| Formula | Case | Functional | Result |
|---|---|---|---|
| gas-phase silylation reaction NiCl<sub>2</sub> + Si<sub>2</sub>H<sub>6</sub> → Ni(SiH<sub>3</sub>)Cl + SiH<sub>3</sub>Cl | - | ωB97X-D3(BJ) | Ni-Cl distance (reacting bond in the first reactant) 2.07 Å; Ni-Cl Mayer bond order (reacting bond in the first reactant) 1.15; Hirshfeld charge on the Ni in the first reactant 0.41 e; Si-Si distance (reacting bond in the second reactant) 2.33 Å; Si-Si Mayer bond order (reacting bond in the second reactant) 0.95; Hirshfeld charge on the Si at the reaction site in the second reactant 0.2 e |
| gas-phase abstraction Ni(tmeda)Cl2 + CH3 → Ni(tmeda)Cl + CH3Cl | tmeda: tetramethylethylenediamine | ωB97X-D3(BJ) | Ni-Cl distance (reacting bond in the first reactant) 2.21 Å; Ni-Cl Mayer bond order (reacting bond in the first reactant) 0.83; Hirshfeld charge on the Ni in the first reactant 0.28 e |
| gaseous NiCl2(thf) | thf: tetrahydrofuran | PBE0-D3(BJ) | Ni-Cl distance (centre to ligand) 2.122 Å; Ni-O distance (centre to ligand) 1.989 Å; intrinsic atomic orbital charge on the central Ni 1.19 e; Bader charge on the central Ni 1.15 e |
| the transition state of the gas-phase abstraction NiCl2 + H → NiCl + HCl | doublet path | ωB97X-D3(BJ) | Ni-Cl distance (breaking bond) 2.07 Å; Ni-Cl Mayer bond order (breaking bond) 0.95; H-Cl distance (forming bond) 1.94 Å; H-Cl Mayer bond order (forming bond) 0.22 |
| gaseous NiClBr⁻ | doublet, anion of: bromochloronickel | ωB97X-D3(BJ) | Ni-Cl distance 2.159 Å; Ni-Br distance 2.292 Å; Br-Ni-Cl angle 179 degrees |
| reactant complex of the gas-phase abstraction Ni(tmeda)Cl2 + H → Ni(tmeda)Cl + HCl | doublet; tmeda: tetramethylethylenediamine | ωB97X-D3(BJ) | Ni-Cl distance (bond that the reaction breaks) 2.19 Å; Ni-Cl Mayer bond order (bond that the reaction breaks) 0.85; H-Cl distance (bond that the reaction forms) 2.40 Å; H-Cl Mayer bond order (bond that the reaction forms) 0.04 |